Relaxed structures from a DFT study of these cases:
- an O vacancy with added 2 H near the interface of amorphous ZrO2 on amorphous Al2O3
- an O vacancy near the interface of amorphous ZrO2 on amorphous Al2O3

They can include metastable forms and reference structures, such as a clean host or a free molecule. Learned potentials proposed many of the starting structures, and made any amorphous part.

A periodic cell (Al52H2O157Zr40), relaxed in r2SCAN:
251
Lattice="11 0 0 0 11 0 0 0 23.5601" pbc="T T T"
O 0.708 4.503 0.147
Al 3.286 7.141 0.101
Zr 0.029 6.549 0.185
Zr 4.628 2.231 0.414
Zr 1.114 9.463 0.364
O 9.595 3.091 0.507
O 7.115 7.267 0.498
O 2.331 0.137 0.597
O 3.736 5.406 0.551
Zr 8.128 1.773 0.826
O 8.859 10.891 0.97
O 10.106 8.264 1.065
Zr 8.051 8.941 1.063
Zr 4.502 9.987 1.084
O 1.704 7.543 1.267
O 4.405 7.776 1.427
O 7.421 4.975 1.59
O 0.843 1.925 1.652
O 6.382 9.913 1.781
Zr 5.335 5.77 1.891
O 4.378 1.043 1.991
O 4.995 3.642 2.002
O 10.193 5.825 2.118
Zr 0.004 3.788 2.162
O 0.766 9.785 2.394
O 7.008 1.516 2.572
O 3.341 9.852 2.743
Zr 2.061 0.574 2.77
O 1.623 4.323 3.049
Zr 10.602 8.07 3.086
O 8.489 8.989 3.113
Zr 2.935 7.906 3.257
Zr 8.283 5.294 3.398
O 3.91 6.12 3.37
O 6.63 6.665 3.383
Zr 5.189 2.351 3.572
O 9.486 3.556 3.571
Zr 7.319 10.729 3.646
O 1.198 7.056 3.906
O 3.277 1.587 4.092
O 9.064 0.705 4.169
O 6.929 3.865 4.217
O 9.34 6.932 4.39
O 0.952 0.708 4.469
O 5.941 9.452 4.462
Zr 2.66 4.947 4.62
O 4.396 3.856 4.709
Zr 7.413 7.876 4.893
Zr 8.365 2.461 5.031
O 10.827 8.935 5.007
O 6.48 1.328 5.08
O 3.332 8.32 5.201
Zr 10.361 10.831 5.55
O 1.751 3.354 5.599
O 8.346 9.7 5.594
O 7.488 5.925 5.725
Zr 2.316 1.382 5.969
Zr 5.795 4.71 6.019
Zr 10.868 7.082 6.06
O 4.125 0.356 6.217
O 10.147 5.059 6.23
O 1.56 5.867 6.161
Zr 4.703 9.37 6.176
O 9.973 1.878 6.327
O 4.126 5.881 6.409
O 7.652 3.401 6.715
O 6.457 8.251 6.658
O 1.241 10.859 6.784
O 4.81 3.234 7.229
Zr 0.692 4.065 7.201
Zr 5.656 1.37 7.434
O 1.061 8.069 7.455
O 7.662 0.792 7.586
Zr 8.477 5.161 7.553
O 9.438 7.149 7.616
Zr 7.732 9.7 7.573
O 9.839 10.389 7.609
Zr 2.831 6.867 7.654
O 1.635 2.333 7.883
O 5.737 10.302 7.907
O 6.395 5.235 8.014
O 3.732 8.688 8.028
Zr 9.404 1.55 8.36
O 9.992 3.687 8.437
O 1.498 5.416 8.55
Zr 0.681 9.873 8.452
O 3.907 0.952 8.757
Zr 5.081 4.158 9.104
O 6.078 2.337 9.263
O 8.17 8.865 9.319
O 4.005 6.02 9.374
O 0 0.85 9.524
Zr 4.293 10.089 9.545
O 8.578 5.524 9.6
Zr 2.249 1.76 9.754
Zr 9.475 7.379 9.836
O 2.144 10.432 9.799
O 3.215 3.632 9.898
O 10.995 8.755 10.061
O 8.739 2.292 10.161
O 2.248 7.437 10.296
O 5.765 8.442 10.312
Zr 2.061 5.315 10.493
O 5.946 10.927 10.5
O 0.814 3.666 10.596
Zr 9.666 4.02 10.626
Zr 4.281 7.354 10.951
O 5.798 4.062 11.104
O 10.751 6.048 11.056
Zr 7.458 9.711 11.134
Zr 5.981 1.79 11.201
Zr 9.994 0.768 11.435
O 3.992 1.497 11.428
O 3.591 9.21 11.443
O 8.524 7.825 11.586
Zr 1.494 9.039 11.562
O 1.429 1.426 11.695
O 7.837 0.688 12.072
O 8.38 4.559 12.234
Al 6.696 4.993 12.213
O 3.354 5.952 12.193
H 6.409 6.632 12.242
O 10.209 2.712 12.26
Al 0.929 3.09 12.322
O 10.841 10.108 12.35
Al 2.878 1.241 12.827
Al 10.884 6.274 12.823
O 1.2 7.475 13.006
O 0.804 4.773 13.129
Al 7.864 7.511 13.204
O 7.233 9.199 13.196
O 6.303 2.255 13.329
O 2.069 10.482 13.354
O 2.286 2.876 13.512
H 6.38 3.198 13.623
Al 8.041 1.391 13.705
O 9.271 6.393 13.735
Al 2.799 6.626 13.784
O 4.226 0.622 13.919
O 9.725 0.742 13.906
O 6.662 4.702 13.989
O 3.57 8.226 14.127
Al 0.284 10.721 14.057
Al 8.505 4.636 14.153
Al 3.493 10.012 14.389
O 8.631 2.897 14.515
O 4.464 5.986 14.642
Al 1.573 4.071 14.783
O 7.038 0.47 14.865
Al 5.473 1.367 14.902
O 6.87 7.38 14.869
Al 6.926 9.705 14.863
O 0.827 1.232 15.047
Al 10.225 2.164 15.074
O 2.015 5.816 15.228
Al 4.945 7.638 15.187
Al 5.458 4.756 15.314
O 10.832 3.904 15.407
O 5.221 9.515 15.401
O 10.825 9.694 15.437
O 5.194 3.025 15.566
O 8.267 9.205 15.899
O 2.928 10.672 15.943
O 8.431 5.273 15.959
Al 8.238 7.361 16.141
Al 2.156 1.294 16.209
O 2.346 3.159 16.158
O 10.006 7.115 16.432
O 9.667 1.285 16.518
Al 10.254 5.214 16.594
Al 9.358 10.478 16.563
Al 0.066 8.508 16.73
O 5.157 0.887 16.771
O 4.39 7.485 16.862
Al 2.229 6.243 16.979
O 5.893 4.97 17.078
Al 4.333 10.296 17.072
Al 5.473 2.534 17.283
O 1.64 7.926 17.348
O 7.224 2.864 17.533
Al 7.668 4.673 17.504
O 0.714 5.495 17.537
O 7.371 7.226 17.698
O 8.018 0.045 17.809
Al 8.533 1.716 17.754
O 2.504 1.516 17.917
Al 2.526 3.369 17.942
O 10.349 9.748 17.867
O 3.21 5.181 18.02
Al 5.651 7.744 18.034
O 9.556 4.356 18.059
O 5.613 9.515 18.151
O 3.047 10.076 18.396
O 4.407 3.162 18.572
Al 4.908 5.045 18.632
Al 2.16 8.675 18.881
Al 7.01 10.227 18.946
O 1.157 3.546 19.118
Al 0.156 5.065 19.23
O 7.625 5.141 19.234
O 9.15 2.083 19.326
O 5.315 6.657 19.358
Al 2.668 0.502 19.457
Al 8.039 6.949 19.46
Al 10.667 10.39 19.516
O 9.776 6.828 19.649
O 0.853 0.642 19.747
O 7.72 8.829 19.712
Al 8.81 3.86 19.772
O 0.697 8.993 19.85
O 6.677 0.462 20.222
O 1.156 6.245 20.158
O 3.058 7.933 20.175
O 2.743 2.018 20.449
Al 0.982 2.318 20.389
O 5.313 4.475 20.415
Al 3.967 3.233 20.582
Al 0.033 7.551 20.613
Al 8.261 1.298 20.701
O 10.255 4.256 20.726
O 9.436 10.823 20.679
O 3.729 10.65 20.773
O 7.798 3.078 21.008
Al 2.705 6.321 21.027
Al 5.71 6.096 21.178
O 7.276 6.939 21.164
Al 5.275 0.287 21.434
O 2.973 4.529 21.352
Al 7.259 8.669 21.418
Al 3.96 8.89 21.399
O 5.06 2.24 21.59
O 5.673 9.37 21.637
Al 6.377 3.464 21.867
O 4.322 6.961 21.949
O 0.432 2.43 22.091
O 0.081 8.044 22.318
O 8.334 1.1 22.449
Al 10.326 3.858 22.553
O 6.36 5.08 22.59
O 8.397 9.254 22.578
Al 9.414 10.716 22.551
O 1.948 6.343 22.668
O 9.398 5.498 22.941
O 0.113 10.972 23.011
Al 2.473 4.541 23.123
O 3.118 8.931 23.052
O 5.092 0.331 23.214
O 2.748 2.764 23.431
Al 1.253 1.508 23.477
O 6.564 2.722 23.524
Al 7.731 5.712 23.524

A periodic cell (Al52H2O157Zr40), relaxed in r2SCAN:
251
Lattice="11 0 0 0 11 0 0 0 23.5601" pbc="T T T"
O 0.69 4.502 0.128
Al 3.267 7.125 0.083
Zr 0.004 6.55 0.16
Zr 4.613 2.25 0.421
Zr 1.097 9.46 0.364
O 9.594 3.088 0.511
O 3.712 5.401 0.548
O 7.053 7.24 0.501
O 2.298 0.143 0.55
Zr 8.114 1.779 0.816
O 10.066 8.277 1.04
Zr 4.468 9.975 1.033
Zr 8.011 8.903 1.073
O 1.635 7.546 1.278
O 4.363 7.763 1.41
O 8.584 10.922 1.398
O 0.839 1.937 1.647
O 7.43 4.981 1.59
O 6.292 9.81 1.769
Zr 5.352 5.783 1.866
O 4.324 1.061 1.98
O 4.993 3.66 1.997
O 10.213 5.853 2.104
Zr 10.997 3.796 2.151
O 0.74 9.817 2.368
O 6.943 1.604 2.565
Zr 2.07 0.589 2.747
O 3.309 9.856 2.689
O 1.623 4.317 3.045
Zr 10.639 8.061 3.037
O 8.493 8.943 3.119
Zr 2.976 7.921 3.257
Zr 8.295 5.344 3.401
O 3.945 6.135 3.37
O 6.646 6.706 3.366
Zr 7.41 10.785 3.459
Zr 5.188 2.366 3.584
O 9.494 3.595 3.567
O 1.242 7.063 3.932
O 3.316 1.548 4.116
O 9.074 0.737 4.175
O 6.947 3.919 4.204
O 0.96 0.758 4.427
O 9.407 6.964 4.378
O 6.052 9.572 4.463
Zr 2.68 4.968 4.586
O 4.412 3.887 4.694
Zr 7.464 7.95 4.869
O 10.906 8.97 4.941
Zr 8.359 2.5 5.016
O 6.505 1.423 5.116
O 3.444 8.425 5.14
Zr 10.4 10.83 5.509
O 1.813 3.377 5.615
O 8.468 9.68 5.648
O 7.568 5.976 5.665
Zr 2.334 1.402 5.95
Zr 5.842 4.779 5.954
Zr 10.974 7.13 6.006
O 1.636 5.892 6.139
Zr 4.782 9.483 6.163
O 10.035 1.956 6.276
O 10.208 5.164 6.259
O 4.142 0.459 6.372
O 4.192 5.937 6.419
O 7.718 3.469 6.707
O 6.518 8.319 6.662
O 1.266 10.859 6.71
O 4.92 3.342 7.203
Zr 0.737 4.108 7.182
O 1.129 8.098 7.405
Zr 5.778 1.5 7.509
Zr 8.521 5.238 7.531
Zr 7.82 9.707 7.587
O 9.919 10.446 7.593
O 7.794 0.825 7.688
Zr 2.906 6.913 7.671
O 9.458 7.29 7.671
O 1.602 2.305 7.909
O 6.481 5.418 7.919
O 3.775 8.768 7.949
O 5.857 10.38 7.921
Zr 9.574 1.606 8.264
O 10.023 3.733 8.425
Zr 0.789 9.892 8.417
O 1.453 5.466 8.507
O 4.172 1.149 9.005
Zr 5.157 4.405 9.023
O 6.284 2.603 9.212
O 4.027 6.13 9.398
O 10.996 0.713 9.528
O 8.304 9.111 9.519
Zr 4.364 10.103 9.529
O 8.621 5.589 9.59
O 2.259 10.572 9.641
O 3.314 3.668 9.719
Zr 2.265 1.814 9.798
Zr 9.586 7.436 9.797
O 0.082 8.733 9.991
O 8.962 2.163 10.134
O 2.277 7.475 10.298
O 5.723 8.52 10.337
Zr 2.197 5.34 10.4
O 5.953 0.08 10.628
O 0.923 3.642 10.633
Zr 9.684 4.033 10.6
Zr 5.547 2.002 11
O 5.652 4.22 11.078
O 10.713 6.045 11.067
Zr 7.185 9.621 11.193
Zr 4.125 7.442 11.272
O 3.679 9.484 11.41
Zr 10.191 0.804 11.468
O 3.664 1.698 11.494
Zr 1.639 8.999 11.586
O 1.281 1.345 11.772
O 8.902 8.129 11.884
O 8.254 0.292 11.96
O 10.21 2.694 12.246
O 8.384 4.46 12.163
H 6.689 6.57 12.215
H 9.605 8.814 12.178
Al 6.696 4.814 12.273
O 3.176 5.841 12.256
Al 0.915 3.14 12.37
O 10.817 9.97 12.399
O 6.464 2.142 12.85
Al 2.725 1.187 12.928
Al 10.834 6.246 12.851
O 1.103 7.45 13.117
O 0.675 4.732 13.232
O 6.952 9.042 13.181
Al 7.792 7.409 13.292
Al 8.117 1.355 13.477
O 2.067 10.467 13.459
O 2.198 2.837 13.582
O 9.198 6.289 13.736
O 4.247 0.62 13.809
Al 2.668 6.623 13.792
O 9.819 0.754 13.874
O 6.69 4.682 14.019
O 3.621 8.185 14.034
Al 0.284 10.645 14.097
Al 8.483 4.554 14.184
Al 5.613 1.567 14.322
Al 3.579 10.011 14.418
O 8.64 2.817 14.457
O 4.446 5.895 14.615
O 7.006 0.491 14.661
Al 1.523 4.057 14.847
Al 6.841 9.74 14.83
O 6.838 7.28 14.922
O 0.822 1.163 15.143
Al 10.212 2.103 15.113
Al 4.932 7.54 15.166
Al 5.446 4.645 15.272
O 1.989 5.798 15.264
O 5.189 9.471 15.426
O 10.775 9.624 15.442
O 5.241 2.852 15.497
O 10.816 3.822 15.507
O 8.202 9.191 15.821
O 8.434 5.189 15.993
O 3.049 10.757 15.952
Al 2.176 1.304 16.242
O 2.385 3.163 16.18
Al 8.19 7.333 16.162
O 9.951 7.079 16.44
O 9.597 1.209 16.515
Al 10.233 5.173 16.632
Al 9.314 10.41 16.559
Al 0.04 8.444 16.724
O 4.312 7.366 16.829
O 5.849 4.884 17.047
Al 2.255 6.233 16.998
Al 4.329 10.305 17.177
Al 5.477 2.423 17.278
O 1.62 7.907 17.343
O 5.26 0.752 17.367
O 7.222 2.833 17.523
Al 7.63 4.625 17.507
O 0.707 5.494 17.546
O 7.32 7.18 17.704
Al 8.467 1.631 17.761
O 10.317 9.681 17.848
O 7.99 10.951 17.818
O 2.462 1.52 17.949
Al 2.521 3.364 17.968
Al 5.574 7.632 18.01
O 9.572 4.352 18.126
O 3.179 5.166 18.081
O 5.521 9.359 18.209
O 2.962 10.06 18.398
O 4.391 3.15 18.569
Al 4.892 4.966 18.629
Al 2.121 8.646 18.881
Al 6.889 10.204 18.926
O 1.145 3.529 19.138
Al 0.13 5.029 19.224
O 7.586 5.1 19.24
O 9.09 2.042 19.327
O 5.283 6.575 19.361
Al 10.668 10.364 19.445
Al 2.655 0.489 19.458
Al 7.979 6.937 19.47
O 9.71 6.839 19.664
O 7.643 8.818 19.728
O 0.828 0.62 19.755
Al 8.789 3.825 19.779
O 0.668 8.972 19.847
O 1.103 6.226 20.168
O 3.035 7.904 20.16
O 6.663 0.413 20.273
Al 0.965 2.296 20.393
O 5.317 4.42 20.445
O 2.719 1.987 20.478
Al 3.946 3.203 20.58
Al 10.985 7.537 20.602
O 9.414 10.773 20.582
Al 8.225 1.268 20.722
O 10.23 4.228 20.739
O 3.717 10.619 20.764
Al 2.67 6.299 21.005
O 7.807 3.038 21.061
Al 5.676 6.064 21.184
O 7.235 6.922 21.188
O 2.955 4.518 21.343
Al 5.242 0.276 21.447
Al 7.212 8.66 21.433
Al 3.934 8.864 21.388
O 5.035 2.213 21.592
O 5.631 9.348 21.708
Al 6.346 3.451 21.849
O 4.293 6.943 21.941
O 0.407 2.399 22.093
O 0.034 8.061 22.301
Al 9.479 10.613 22.337
O 8.413 0.997 22.489
Al 10.306 3.844 22.549
O 6.325 5.056 22.609
O 8.365 9.272 22.607
O 1.922 6.347 22.658
O 9.373 5.495 22.936
O 3.078 8.913 23.038
Al 2.457 4.54 23.114
O 0.022 10.949 23.068
O 5.085 0.347 23.223
O 2.729 2.769 23.428
Al 1.24 1.524 23.478
O 6.558 2.695 23.502
Al 7.707 5.698 23.513

A periodic cell (Al52H2O157Zr40, charge +3, net moment 1 μB), relaxed in r2SCAN:
251
Lattice="11 0 0 0 11 0 0 0 23.5601" pbc="T T T"
O 0.66 4.521 0.143
Al 3.218 7.155 0.135
Zr 10.961 6.568 0.16
Zr 4.586 2.249 0.43
Zr 1.071 9.478 0.4
O 9.576 3.096 0.527
O 7.018 7.277 0.483
O 2.278 0.151 0.608
O 3.667 5.433 0.59
Zr 8.108 1.777 0.859
O 10.046 8.299 1.054
Zr 7.988 8.926 1.092
Zr 4.441 9.995 1.101
O 1.599 7.561 1.317
O 8.575 10.919 1.413
O 4.32 7.791 1.465
O 7.382 5.009 1.578
O 0.814 1.94 1.672
O 6.272 9.83 1.817
Zr 5.307 5.806 1.886
O 4.309 1.074 2.009
O 4.963 3.664 1.993
Zr 10.971 3.8 2.139
O 10.168 5.86 2.105
O 0.726 9.818 2.417
O 6.951 1.594 2.637
Zr 2.047 0.603 2.79
O 3.302 9.874 2.794
Zr 10.616 8.057 3.039
O 1.6 4.311 3.054
O 8.466 8.931 3.146
Zr 2.933 7.935 3.317
Zr 8.262 5.329 3.37
O 3.905 6.162 3.414
O 6.611 6.703 3.378
O 9.454 3.581 3.535
Zr 7.384 10.752 3.52
Zr 5.17 2.389 3.567
O 1.202 7.031 3.957
O 9.083 0.711 4.172
O 3.311 1.566 4.158
O 6.898 3.868 4.18
O 9.362 6.941 4.362
O 0.955 0.769 4.485
O 5.984 9.516 4.488
Zr 2.603 4.986 4.589
O 4.367 3.927 4.662
Zr 7.441 7.907 4.886
Zr 8.365 2.476 4.974
O 10.867 8.947 4.98
O 6.507 1.368 5.179
O 3.361 8.31 5.293
Zr 10.39 10.819 5.525
O 7.516 5.903 5.624
O 1.764 3.405 5.651
O 8.376 9.726 5.657
Zr 5.826 4.712 5.912
Zr 2.349 1.427 5.979
Zr 10.846 7.093 5.982
O 10.16 5.09 6.17
O 1.576 5.934 6.209
Zr 4.763 9.432 6.168
O 9.994 1.895 6.291
O 4.147 0.411 6.407
O 4.15 5.83 6.566
O 7.676 3.401 6.682
O 6.455 8.245 6.671
O 1.337 10.827 6.74
O 4.874 3.22 7.115
Zr 0.717 4.149 7.223
O 9.138 7.441 7.332
Zr 5.86 1.409 7.358
Zr 8.497 5.223 7.467
Zr 7.864 9.521 7.606
O 9.961 10.39 7.616
Zr 2.87 6.9 7.66
O 0.784 7.976 7.719
O 7.81 0.677 7.785
O 1.645 2.332 7.936
O 6.471 5.333 7.931
O 3.65 8.779 8.037
O 5.847 10.297 7.953
Zr 9.546 1.557 8.259
O 9.997 3.699 8.383
Zr 0.849 9.952 8.456
O 1.567 5.461 8.606
Zr 5.081 4.293 8.879
O 4.233 1.135 9.087
O 6.302 2.539 9.076
Zr 10.115 7.315 9.284
O 4.075 6.112 9.379
O 0.052 0.751 9.529
O 8.755 5.721 9.515
Zr 4.376 10.108 9.523
O 8.494 8.944 9.606
Zr 2.246 1.814 9.834
O 3.281 3.661 9.82
O 2.31 10.587 9.784
O 9.001 2.183 10.149
O 0.164 8.879 10.14
O 5.837 8.5 10.244
O 2.317 7.429 10.374
Zr 9.721 4.067 10.525
Zr 2.157 5.305 10.521
O 0.883 3.634 10.615
Zr 5.509 1.933 10.806
O 5.934 10.974 10.759
O 5.66 4.109 10.912
O 10.85 6.071 10.971
H 7.077 6.607 11.005
Zr 4.346 7.341 11.004
Zr 7.364 9.639 11.115
Zr 10.231 0.863 11.473
O 3.697 1.651 11.512
O 3.693 9.209 11.452
Zr 1.572 9.037 11.639
O 1.307 1.416 11.801
O 8.252 0.341 11.935
O 6.626 6.438 11.855
Al 6.756 4.507 12.149
O 8.48 4.456 12.099
O 3.397 5.957 12.223
O 10.224 2.725 12.305
Al 0.918 3.159 12.38
O 10.922 10.111 12.38
O 6.634 2.487 12.683
Al 10.891 6.303 12.754
Al 2.771 1.256 12.968
O 1.199 7.484 13.015
O 7.395 8.79 13.007
O 0.795 4.824 13.123
H 6.053 2.653 13.446
Al 7.516 6.999 13.387
O 2.118 10.496 13.411
Al 8.128 1.392 13.464
O 2.238 2.916 13.571
O 9.223 6.356 13.571
Al 2.795 6.609 13.81
O 4.228 0.706 13.925
O 9.796 0.767 13.899
O 6.828 4.98 13.899
Al 8.626 4.569 14.126
Al 0.313 10.704 14.092
O 3.505 8.212 14.183
Al 3.57 10.013 14.408
O 7.001 0.426 14.481
O 8.602 2.842 14.471
O 4.506 5.983 14.648
Al 7.004 9.611 14.622
Al 1.57 4.08 14.844
O 6.806 7.386 14.992
Al 5.465 1.125 15.064
O 0.856 1.218 15.091
Al 10.213 2.14 15.085
O 5.298 9.538 15.14
Al 5.575 4.747 15.202
O 2.031 5.806 15.249
Al 4.902 7.663 15.227
O 5.443 2.944 15.312
O 10.799 3.907 15.379
O 10.836 9.684 15.444
O 8.255 9.255 15.81
O 8.455 5.246 15.932
O 3.024 10.706 15.977
O 2.383 3.156 16.19
Al 8.226 7.449 16.203
Al 2.165 1.302 16.256
O 9.981 7.131 16.407
O 9.663 1.269 16.529
Al 10.237 5.228 16.598
Al 9.354 10.472 16.552
Al 0.074 8.498 16.723
O 5.207 0.945 16.832
O 4.388 7.557 16.89
O 5.879 4.831 17.019
Al 2.225 6.246 17.003
Al 5.541 2.688 17.186
Al 4.24 10.439 17.28
O 1.637 7.928 17.358
O 7.286 2.854 17.497
Al 7.706 4.644 17.487
O 0.698 5.51 17.522
O 7.34 7.257 17.716
O 8.011 0.022 17.817
Al 8.544 1.688 17.787
O 10.328 9.723 17.847
O 2.551 1.496 17.955
Al 2.578 3.365 17.978
O 3.211 5.209 18.048
O 9.558 4.372 18.073
Al 5.63 7.81 18.078
O 5.57 9.591 18.176
O 4.434 3.178 18.508
O 2.954 10.094 18.475
Al 4.913 5.044 18.638
Al 2.116 8.651 18.914
Al 7 10.253 18.996
O 1.161 3.553 19.093
Al 0.151 5.057 19.214
O 7.581 5.115 19.216
O 9.111 2.093 19.366
O 5.331 6.662 19.36
Al 2.616 0.524 19.542
Al 7.966 6.934 19.495
Al 10.665 10.397 19.461
O 9.705 6.836 19.655
O 0.803 0.679 19.762
Al 8.79 3.869 19.798
O 7.61 8.807 19.759
O 0.656 8.999 19.857
O 1.115 6.267 20.147
O 3.039 7.938 20.194
O 6.663 0.477 20.283
Al 0.928 2.37 20.403
O 5.266 4.479 20.421
O 2.698 2.06 20.476
Al 10.968 7.554 20.604
O 9.383 10.789 20.578
Al 3.925 3.262 20.651
O 10.268 4.236 20.719
Al 8.233 1.321 20.759
O 3.69 10.669 20.82
Al 2.653 6.34 21.049
O 7.817 3.095 21.094
Al 5.647 6.092 21.212
O 7.238 6.909 21.222
O 2.923 4.558 21.387
Al 3.913 8.895 21.439
Al 5.242 0.291 21.478
Al 7.193 8.646 21.482
O 5.026 2.253 21.622
O 5.622 9.375 21.688
Al 6.354 3.455 21.907
O 4.273 6.971 21.977
O 0.386 2.418 22.111
O 10.987 8.07 22.301
Al 9.467 10.626 22.345
O 8.418 1.022 22.51
Al 10.283 3.854 22.563
O 6.273 5.063 22.624
O 8.348 9.293 22.623
O 1.885 6.382 22.685
O 9.341 5.495 22.927
O 3.055 8.937 23.081
O 0.019 10.961 23.069
Al 2.425 4.562 23.153
O 5.062 0.344 23.252
O 2.705 2.783 23.445
Al 1.216 1.532 23.5
O 6.549 2.687 23.542
Al 7.669 5.731 23.499
